DFT results

r2SCAN meta-GGA run on GaTaO₄ [Pnc2] finished: lattice constant a = 4.935 Å, lattice constant b = 4.637 Å, lattice constant c = 5.575 Å
MS-B86bl run on Au2Ag2GaSn7 [P1], far pair finished: density of states within about 0.4 eV of the Fermi level = 0.412 states/eV per atom
DFT (PBEsol) run on Cs₂PSe₅ [P1̄], tellurium substituting for phosphorus, 1 out of 4 finished: net spin moment of the cell = 0.999 μB, largest spin moment on one atom = 0.192 μB
HSE06 hybrid DFT run on MgTiO3 [P-1], (100) surface, 10.0 Å film finished: calculated smallest direct gap = 5.215 eV; vs experimental value: bulk MgTiO3 (geikielite, R-3): band gap 3.7 eV
DFT (PBEsol) run on Hf2MoPtSi2 [Pmn21], (110) surface, 9.7 Å film finished: surface energy = 2.45 J/m2
MACE-MPA-0 (machine-learned potential) run on HfVMo₁₄ [Cmmm], neutral missing molybdenum atom (site 2 of 6), 32-atom supercell, referenced to the pure elements finished: formation energy = 3.35 eV
r2SCAN+D3(BJ) run on Ta₄MoSSe₉ [Cm], arsenic substituting for selenium (site 9 of 9), 1 out of 27 finished: lattice constant a = 5.911 Å, lattice constant b = 3.413 Å, lattice constant c = 31.83 Å, mean distance from the doped site to its 3 nearest neighbours = 2.523 Å, change in volume per atom = -0.259 %
r2SCAN+D3(BJ) run on InGaSTe [P3̄m1] (remark: doubtful: the gap is so narrow that the bands may be inverted) finished: hole mass (harmonic mean over directions) = 0.226 m_e
DFT (PBEsol) run on (010) Ca₃Ga₄Al₂ surface [C2/m], 4.4 Å thick film finished: calculated band gap = 0.00 eV
HISS run on (101) CdS surface [P4₂/mnm], 10.7 Å thick film finished: electron affinity = 3.90 eV; vs experimental value: CdS (P63mc): electron affinity 4.5 eV (n-type)
DFT (PBEsol) run on Cd4ZnS4Te [I-4m2] finished: hole mass (harmonic mean over directions) = 0.520 m_e, shear modulus (Hill average) = 17.93 GPa, Young's modulus (Hill average) = 48.86 GPa, elastic constant C11 = 91.03 GPa, elastic constant C12 = 35.27 GPa
WC run on (001) bct Sn surface [I4/mmm], 16.9 Å thick film finished: work function = 4.03 eV; vs experimental value: Sn (A5, I41/amd): work function 4.31 eV (photoelectric)
HSE12 run on Ag4CuIn [P3m1], (11-20) surface, 8.8 Å film finished: work function = 4.00 eV
HLE16 run on Sr₅Bi₂O₂ [P4/mmm] finished: calculated widest gap near the Fermi level = 0.960 eV, calculated gap between filled and empty levels = 0.960 eV
DFT (PBEsol) run on ZrVF₆ [I4/mmm], neutral missing zirconium atom, 32-atom supercell, referenced to the pure elements (remark: doubtful) finished: formation energy = 6.81 eV
DFT (PBEsol) run on RaCd₂As₂ [P3̄m1] finished: lowest optical phonon at the zone centre (negative if imaginary) = 53.48 cm⁻¹
WC run on LaYGa2O6 [R32] finished: mean electron effective mass = 0.51 m_e
r2SCAN meta-GGA run on TaMo₂ [I4/mmm] finished: lattice constant a = 3.189 Å, lattice constant c = 9.626 Å
DFT (PBEsol) run on HfPdAgAl [F-43m], (110) surface, 9.1 Å film finished: work function = 4.21 eV
HSE06 hybrid DFT run on (001) Ti₂CrCN₂ surface [Immm], 13.3 Å thick film finished: density of states within about 0.2 eV of the Fermi level = 0.171 states/eV per atom, spin polarisation near the Fermi level = -24.30 %, largest spin moment on one atom = 2.467 μB
r2SCAN+SOC run on HfZr4CN4 [I4mm], Pb substituting for Zr (site 3 of 4), 1 in 20 finished: density of states within about 0.4 eV of the Fermi level = 0.268 states/eV per atom
HSE06 hybrid DFT run on W₂Mo₂S₅Te₃ [P3m1], neutral missing tellurium atom (site 1 of 3), 48 atoms/cell finished: calculated gap between filled and empty levels = 0.131 eV
r2SCAN meta-GGA run on As2Se3 [C2/m] finished: calculated widest gap near the Fermi level = 0.840 eV, calculated gap between filled and empty levels = 0.840 eV; vs experimental value: As2Se3 (amorphous): optical gap 1.76 eV (300 K, liquid quenched)
r2SCAN meta-GGA run on La3Y2Sn3 [P63/mcm], In substituting for Sn, 1 in 12 finished: density of states within about 0.4 eV of the Fermi level = 0.865 states/eV per atom
DFT (PBEsol) run on GaAl₄N₅ [Immm] finished: lowest optical phonon at the zone centre (negative if imaginary) = 168.5 cm⁻¹
TM run on HfZrTiPdNi₃As₄ [P1], neutral missing arsenic atom (7-fold site), 33-atom supercell, referenced to the pure elements (remark: doubtful: it includes the strain energy of another functional's geometry) finished: formation energy = 4.13 eV
DFT (PBEsol) run on (110) Hf₂CrRh surface [P4/mmm], 9.0 Å thick film finished: surface energy = 2.22 J/m2
r2SCAN meta-GGA run on Ti₃RuZn₂ [P4/mmm] finished: density of states within about 0.2 eV of the Fermi level = 0.405 states/eV per atom
r2SCAN+rVV10 run on ThCr2Si2-type BaRu₂As₂ [I4/mmm] finished: density of states within about 0.2 eV of the Fermi level = 0.344 states/eV per atom
N12 run on (311) antifluorite Mg₂Si surface, 5.7 Å thick film finished: surface energy = 1.28 J/m2
MS0 run on RaSrBr₄ [R3̄m] finished: calculated widest gap near the Fermi level = 5.007 eV, calculated gap between filled and empty levels = 5.007 eV
DFT (PBEsol) run on (001) CaCuP₂ surface [Cmcm], 12.8 Å thick film (remark: doubtful: the cells may differ in a second way, such as a distortion that only some of them made, so their differences needn't come from the stated change) finished: density of states within about 0.2 eV of the Fermi level = 0.175 states/eV per atom